Calculated properties

rhombohedral Al3Co3Mn (space group #166) / r²SCAN / formation energy: -0.3 eV per atom
rhombohedral La3MoO6 (space group #148) / r2SCAN+U / shear modulus: 39 GPa / Young's modulus: 105 GPa
W4Zn3 (space group Cm) / r²SCAN / net magnetic moment: 0.0 μB per atom
tetragonal F4FeLi2 (space group #123) / r2SCANh / largest atomic moment: 3.49 μB / magnetisation: 0.00 T / lead of parallel spins over the best other order: -50 meV per magnetic atom
orthorhombic GeMn2Ni2Si (space group #26) / r²SCAN / formation energy: -0.4 eV per atom
orthorhombic gallium (Ga) (space group #71), no spin / r²SCAN / formation energy: 0.0 eV per atom
hexagonal Be2C3W2 (space group #194), (0001) face / r²SCAN / surface energy: 1.4 J/m²
tetragonal Mn7Nb3V2 (space group #123), (101) face / r²SCAN / surface energy: 2.1 J/m²
rhombohedral Al3CrO6 (space group #155) / r2SCAN+U / density: 4.32 g/cm³ / energy above competing phases: 9 meV/atom
monoclinic AgBaC (space group #12) / PET-MAD, harmonic, on a structure that the potential relaxed and DFT didn't / lowest optical phonon at Γ (negative if imaginary) by a learned potential: 8 cm⁻¹ / highest phonon at Γ without the LO shift by a learned potential: 1344 cm⁻¹ / lowest phonon among the waves that double the cell (negative if imaginary) by a learned potential: 4 cm⁻¹ / most imaginary phonon (negative, or 0 if there is none) by a learned potential: 0 cm⁻¹ / top of the phonon spectrum by a learned potential: 1417 cm⁻¹ / mean phonon frequency by a learned potential: 317 cm⁻¹
RhBi2 (space group P21/c) / r2SCAN+rVV10 / calculated band gap: 0.0 eV [observed: RhBi2 (phase not stated): band gap 0 eV (a metal, no gap)]
cubic Mn3Sn (space group #221), (110) face / r²SCAN / surface energy: 1.2 J/m²
monoclinic Cd2O6SbV (space group #14) / r2SCAN+U / volume: 11 Å³ per atom
orthorhombic BiCrGeO5 (space group #58) / r2SCAN+U+rVV10 / density: 7.26 g/cm³ / energy above competing phases: 118 meV/atom
rhombohedral zinc tin antimonide (ZnSnSb2) (space group #160) / r2SCAN+rVV10 / net magnetic moment: 0.0 μB per atom
monoclinic CaN5Ti2V2 (space group #12) / GGA-PBEsol / bulk modulus: 240 GPa